## Sn_Si substitutional defect at the (011) twin boundary in MnP-type NiSi, solute on the Si site 0.9 Å away from the interface plane, boundary area of 0.66 nm² per solute atom
r2SCAN results
remark: not checked against measurements
segregation energy from a substitutional site in bulk NiSi (negative if bound): -0.15 eV